Simulation summary

* clean RuAl(110) surface, Cl atom (bonded to Al and 2 Ru of the surface; one of 2 alike) of reacted Cl2 (split into 2 × Cl (on Al and Ru)), adsorbed at an areal density of 1.00/nm²: r2SCAN+rVV10 (remark: other products may be lower) distance from adsorbate Cl to the bonded surface Al atom 2.38 Å, shortest adsorbate–surface Cl–Ru distance 2.46 Å, d_max(Cl–Ru) to the surface 2.51 Å, height above the topmost non-hydrogen atom of the adsorbate-free surface 1.9 Å
* (2×1)-reconstructed Si(100) surface with one Si–NH2 and one Si–H per dimer, all Si–NH2 on the same side of the row, Cl atom (bonded to Al; one of 3 alike) of intact adsorbed AlCl3, adsorbed at an areal density of 0.85/nm²: r2SCAN+rVV10 bond distance R(Cl–Al) 2.13 Å, height above the topmost non-hydrogen atom of the adsorbate-free surface 1.9 Å